Computed values

Compound	Symmetry	Functional	Result
Ti4Nb3Al9	P4/mmm	DFT (r2SCAN)	mean Bader basin volume (Ti) 11.8 Å³; mean Bader basin volume (Nb) 20.1 Å³; mean Bader basin volume (Al) 16.8 Å³
Ta3Ni7	P-1	DFT (r2SCAN)	mean Bader basin volume (Ta) 13.1 Å³; mean Bader basin volume (Ni) 12.2 Å³
TiV2Mo5	I4/mmm	DFT (r2SCAN)	mean Bader basin volume (Ti) 9.7 Å³; mean Bader basin volume (V) 11.1 Å³; mean Bader basin volume (Mo) 17.5 Å³
Tl2CuNiCl6	I4/mmm	r2SCAN+U	mean Bader basin volume (Tl) 29.4 Å³; mean Bader basin volume (Cu) 10.9 Å³; mean Bader basin volume (Ni) 10.2 Å³; mean Bader basin volume (Cl) 25.6 Å³
C12H12Cl2CuN8O8	C2/m	r2SCAN+rVV10	mean Bader basin volume (Cu) 11.5 Å³; mean Bader basin volume (C) 9.5 Å³; mean Bader basin volume (O) 16.4 Å³; mean Bader basin volume (N) 13.0 Å³; mean Bader basin volume (H) 4.3 Å³; mean Bader basin volume (Cl) 5.5 Å³
Fr2YbAgCl6	Fm-3m	r2SCAN+rVV10	mean Bader basin volume (Fr) 40.8 Å³; mean Bader basin volume (Ag) 18.3 Å³; mean Bader basin volume (Yb) 13.7 Å³; mean Bader basin volume (Cl) 30.5 Å³
CaNb2Rh3	P4/mmm	DFT (r2SCAN)	mean Bader basin volume (Ca) 13.6 Å³; mean Bader basin volume (Nb) 13.3 Å³; mean Bader basin volume (Rh) 21.7 Å³
Ti3CuAl2N	Fd-3m	DFT (r2SCAN)	mean Bader basin volume (Ti) 10.8 Å³; mean Bader basin volume (Cu) 23.6 Å³; mean Bader basin volume (Al) 12.4 Å³; mean Bader basin volume (N) 11.8 Å³
Y5Pt2Au2	Cmce	DFT (r2SCAN)	mean Bader basin volume (Y) 16.2 Å³; mean Bader basin volume (Pt) 31.9 Å³; mean Bader basin volume (Au) 36.5 Å³
ThIrGa	P-62m	DFT (r2SCAN)	mean Bader basin volume (Th) 21.2 Å³; mean Bader basin volume (Ir) 24.5 Å³; mean Bader basin volume (Ga) 16.0 Å³
Mg3PdIn3	P63/mmc	DFT (r2SCAN)	mean Bader basin volume (Mg) 7.3 Å³; mean Bader basin volume (Pd) 38.0 Å³; mean Bader basin volume (In) 29.7 Å³
MnNiPt6	P4/mmm	DFT (r2SCAN)	mean Bader basin volume (Mn) 9.5 Å³; mean Bader basin volume (Ni) 9.9 Å³; mean Bader basin volume (Pt) 16.3 Å³
SrY4Pd5	P4/mmm	DFT (r2SCAN)	mean Bader basin volume (Sr) 19.7 Å³; mean Bader basin volume (Y) 15.4 Å³; mean Bader basin volume (Pd) 28.2 Å³
Mg3ZrAg2	P4/mmm	DFT (r2SCAN)	mean Bader basin volume (Mg) 7.2 Å³; mean Bader basin volume (Zr) 35.0 Å³; mean Bader basin volume (Ag) 30.4 Å³
Eu2H3Br	P-3m1	DFT (r2SCAN)	mean Bader basin volume (Eu) 19.6 Å³; mean Bader basin volume (H) 9.5 Å³; mean Bader basin volume (Br) 33.3 Å³
La2Si3	Cmcm	DFT (r2SCAN)	mean Bader basin volume (La) 23.9 Å³; mean Bader basin volume (Si) 22.8 Å³
YSb5O12	R-3m	DFT (r2SCAN)	mean Bader basin volume (Y) 12.7 Å³; mean Bader basin volume (Sb) 13.8 Å³; mean Bader basin volume (O) 13.5 Å³
CaPaCl6	R-3	r2SCAN+rVV10	mean Bader basin volume (Ca) 13.3 Å³; mean Bader basin volume (Pa) 19.6 Å³; mean Bader basin volume (Cl) 32.7 Å³
Nb3SiTe6	Pnma	r2SCAN+rVV10	mean Bader basin volume (Nb) 15.1 Å³; mean Bader basin volume (Si) 16.1 Å³; mean Bader basin volume (Te) 33.4 Å³
C16H16N2O2	P-1	r2SCAN+rVV10	mean Bader basin volume (C) 10.3 Å³; mean Bader basin volume (H) 6.4 Å³; mean Bader basin volume (O) 13.4 Å³; mean Bader basin volume (N) 15.4 Å³
vanadium dioxide	P-1	r2SCAN+U	mean Bader basin volume (V) 7.1 Å³; mean Bader basin volume (O) 13.2 Å³
YCuSeS	P3m1	DFT (r2SCAN)	mean Bader basin volume (Y) 14.7 Å³; mean Bader basin volume (Cu) 14.6 Å³; mean Bader basin volume (Se) 28.1 Å³; mean Bader basin volume (S) 29.9 Å³
Sr2(CN2)BrCl	Cm	DFT (r2SCAN)	mean Bader basin volume (Sr) 18.7 Å³; mean Bader basin volume (C) 6.7 Å³; mean Bader basin volume (N) 18.9 Å³; mean Bader basin volume (Br) 37.8 Å³; mean Bader basin volume (Cl) 33.8 Å³
Ba2NiAgZn6	Fm-3m	DFT (r2SCAN)	mean Bader basin volume (Ba) 28.2 Å³; mean Bader basin volume (Ni) 16.1 Å³; mean Bader basin volume (Ag) 23.7 Å³; mean Bader basin volume (Zn) 21.9 Å³